First-principles data

At the DD-PBE0 on HSE06 geometries level, an interstitial Fe atom (Fe(i)) in c-Si (charge 0, spin 1, about Td symmetry, nucleus: Fe with 10 Si at 2.39 to 2.74 Å, part of the defect and with the most spin) shows a Voronoi atomic spin population ρ of 2.061 electrons.